{"formula": "Ta4V2C3N3", "sg": "P-62m", "xc": "GGA-PBEsol", "heat of formation [eV atom⁻¹]": -0.78}